Computed values

tetragonal BaTiO$_{3}$ in P4mm, -4.5% [001] uniaxial strain, lateral dimensions fixed by GGA-PBE (remark: doubtful) => hole effective mass m$_{h}$* harmonically averaged over directions 1.162 m₀
Al3 Cu1 O8 Sc2 in P1 by r²SCAN (remark: doubtful) => hole effective mass m$_{h}$* harmonically averaged over directions 6.553 m₀
barium monoferrite (BaFe$_{2}$S$_{4}$), (001) plane strained biaxially by +2.4%, remaining dimensions unchanged by r²SCAN+rVV10 => hole effective mass m$_{h}$* harmonically averaged over directions 2.246 m₀, largest local magnetic moment (spin contribution) 3.273 Bohr magnetons
H4 Li2 Pd1 in I4/mmm by GGA-PBEsol => hole effective mass m$_{h}$* harmonically averaged over directions 1.102 m₀
Cr1 Mo1 O6 in P2$_{1}$/m, -1.5% biaxial strain parallel to (001) by AM05 => hole effective mass m$_{h}$* harmonically averaged over directions 1.751 m₀
Ge2 Sc2 Te5 in P-3m1, -0.5% biaxial strain parallel to (11-20) by rev-vdW-DF2 (remark: doubtful) => hole effective mass m$_{h}$* harmonically averaged over directions 0.927 m₀
Al2 Ga3 In1 N6 in Pm, +2% strain applied along the [010] axis by r²SCAN (remark: doubtful) => hole effective mass m$_{h}$* harmonically averaged over directions 0.526 m₀
Al1 Ga1 O6 Sc2 in Cm by GGA-PBEsol (remark: doubtful) => hole effective mass m$_{h}$* harmonically averaged over directions 1.732 m₀
Cd2BiAsS6 in P-31c by LDA (remark: doubtful: the gap is so narrow that the bands may be inverted) => hole effective mass m$_{h}$* harmonically averaged over directions 0.757 m₀
HgZnS2 in R3m by GGA-PBEsol => hole effective mass m$_{h}$* harmonically averaged over directions 0.146 m₀
GaAlSeO6 in P-421m by LDA => hole effective mass m$_{h}$* harmonically averaged over directions 1.463 m₀
ordered Cd$_{0.2}$Zn$_{0.8}$S in I-4m2 by GGA-PBEsol => hole effective mass m$_{h}$* harmonically averaged over directions 0.336 m₀
O6 Pb1 Sr1 Ti2 in Amm2 by GGA-PBE => hole effective mass m$_{h}$* harmonically averaged over directions 1.494 m₀
w-AlN, -4.5% [11-20] uniaxial strain, lateral dimensions fixed by revPBE+D3 => hole effective mass m$_{h}$* harmonically averaged over directions 0.832 m₀
Cl1 Ge1 P1 Sn1, nanosheet, biaxially strained in plane by +0.75% by rev-vdW-DF2 (remark: doubtful) => hole effective mass m$_{h}$* harmonically averaged over directions 0.604 m₀
O2 Si1 in C2/c by AM05 (remark: doubtful) => hole effective mass m$_{h}$* harmonically averaged over directions 2.117 m₀
Hf1 O4 Sn1 in I4$_{1}$md, at a pressure of 15 GPa by LDA => hole effective mass m$_{h}$* harmonically averaged over directions 1.609 m₀
Al4 Ga1 In1 N6 in Cm by TPSS (remark: doubtful) => hole effective mass m$_{h}$* harmonically averaged over directions 1.272 m₀
ordered Hf$_{0.5}$Zr$_{0.5}$O$_{2}$ in P-4m2, applied [110]–[001] shear of +2.25% by PW91 (remark: doubtful) => hole effective mass m$_{h}$* harmonically averaged over directions 1.608 m₀
Al1 Ga1 In1 P3 in Cm, at a pressure of 4 GPa by r²SCAN => hole effective mass m$_{h}$* harmonically averaged over directions 0.302 m₀
In2 N7 Sc5 in Immm by GGA-PBEsol => hole effective mass m$_{h}$* harmonically averaged over directions 0.488 m₀
KBiSn2O6 in C2/m by PBEsol+U => hole effective mass m$_{h}$* harmonically averaged over directions 1.402 m₀
Br6 K1 Rb1 Se1 in P4/nmm by GGA-PBE (remark: doubtful) => hole effective mass m$_{h}$* harmonically averaged over directions 1.235 m₀
2H-SiC in P6$_{3}$mc, -1.5% biaxial strain parallel to (0001) by GGA-PBE => hole effective mass m$_{h}$* harmonically averaged over directions 0.694 m₀, strain energy 9.020 meV atom⁻¹, mean in-plane stress (negative in compression) -9.296 GPa; vs expt.: unstrained SiC (α, P63mc): hole mass = 1 m_e (weighted average)